When MoF$_6$ adsorbate on a bare β-Si$_3$N$_4$(0001) slab (0.67 intact molecules per nm²) is calculated with r²SCAN+rVV10 (remark: partly dissociated, with a bond stretched by over 18%; the gap nearly closes, so it's sensitive to the cell and method; the surface is metastable, as it has a lower form; at best metastable, as a reacted form is lower in r2SCAN+rVV10), the shortest F(adsorbate)-Si(surface) bond length is 1.64 Å and the maximum change in Mo–F bond length upon adsorption is 0.362 Å.
We ran rev-vdW-DF2 on atomic F adsorbed on Si-terminated C54-TiSi2(111) precovered with 13.2 F per nm² (1.36 nm² of surface per periodic cell) (remark: the surface itself rearranges; the layer rearranges into a lower form than its reference; the layer has a lower arrangement that the search missed; the search may have missed a lower arrangement of the layer; may include a further rebuilding of the surface; the layer is metastable) and found that its shortest adsorbate-to-substrate F–Si bond distance is 1.70 Å and its shortest adsorbate-to-substrate F–Ti bond distance is 2.17 Å.